DFT results

- ordered Si0.5Ge0.5O2 (P-421m, #113), (100) slab, 6.5 Å thick: r²SCAN ionization potential 8.92 eV
- In5BN4P2 (P3m1): PBEsol calculated occupied-unoccupied gap 0.000 eV
- matlockite-type BaFCl (P4/nmm), neutral Ba vacancy, 24-atom cell: PBE calculated maximum gap around the Fermi energy 5.997 eV, calculated occupied-unoccupied gap 0.000 eV
- W5Mo2 (C2/m, #12), (110) slab, 12.9 Å thick: EAM (force field) E_surf 2.75 J/m2